First-principles data

[r²SCAN] zinc polonide (ZnPo) (F4̄3m), (110) face, 11.1 Å thin film: surface energy = 0.25 J/m2
[PBEsol] Cd₅ZnSe₆(101̄0) (P31m), 12.8 Å thin film: surface energy = 0.31 J/m2
[LDA] Sc₃CoCu₂(101) (P4/mmm), 9.0 Å thin film (remark: doubtful: it includes the strain energy of another functional's geometry): surface energy = 1.81 J/m2
[PBEsol] ZrNb₂MoN₄(112̄0) (P3m1), 7.5 Å thin film: surface energy = 2.37 J/m2
[r2SCAN+rVV10] Pt2Ni3 (I4/mmm), (110) surface, 5.7 Å film (remark: doubtful: it includes the strain energy of another functional's geometry): surface energy = 2.55 J/m2
[PET-OMat-S (machine-learned potential)] Au₅Cu(101̄0) (P6̄2m), 17.0 Å thin film: surface energy = 0.89 J/m2
[PET-OMat-S (machine-learned potential)] AgIn₂SbTe₂(100) (Cmc2₁), 13.7 Å thin film: surface energy = 0.18 J/m2
[HISS+SOC] tin monosulfide (SnS) (P4/nmm), (001) face, 5.7 Å thin film (remark: doubtful: it includes the strain energy of another functional's geometry): surface energy = -0.08 J/m2
[LDA] delafossite silver aluminate(101̄0) (R3̄m), 6.7 Å thin film (remark: doubtful: it includes the strain energy of another functional's geometry): surface energy = 2.71 J/m2
[LDA] Hf₂Se₃(010) (C2/c), 16.7 Å thin film (remark: doubtful: it includes the strain energy of another functional's geometry): surface energy = 0.81 J/m2
[PET-OMat-S+D3(BJ) (machine-learned potential)] In₂PBi(110) (I4̄2d), 6.7 Å thin film: surface energy = 0.57 J/m2
[PBEsol] Cu2CdSiSe3Te (Cm), (010) surface, 4.1 Å film: surface energy = 0.41 J/m2
[MACE-MPA-0 (machine-learned potential)] Ga₅P₄As(100) (I4̄m2), 7.8 Å thin film: surface energy = 0.68 J/m2
[PET-OMat-S (machine-learned potential)] CaLa₂Zn(001) (Immm), 12.3 Å thin film: surface energy = 0.65 J/m2
[PBEsol] KBiSeTe(112̄0) (R3m), 4.4 Å thin film: surface energy = 0.25 J/m2
[LDA] Hf₂Sb(001) (I4/mmm), 4.7 Å thin film (remark: doubtful: it includes the strain energy of another functional's geometry): surface energy = 2.44 J/m2